First-principles data

| crystal | symmetry | theory | transport spin polarisation P_t (negative for minority spin) [%] | lowest plasma frequency ω_p along any direction [eV] | free-carrier plasma frequency along the direction where it is highest [eV] | bulk resistivity times mean free path, ρ_0λ [10⁻¹⁶ Ω m²] | best-axis ρλ product [10⁻¹⁶ Ω m²] | ρλ along the worst axis [10⁻¹⁶ Ω m²] |
|---|---|---|---|---|---|---|---|---|
| ZrTiNi2P2 | No. 11 | r²SCAN | 0.0 | 1.79 | 2.58 | 23.4 | 17.4 | 34.9 |
| Ca3Hg4Po | No. 160 | r²SCAN | 0.0 | 0.45 | 3.77 | 35.1 | 23.7 | 961.0 |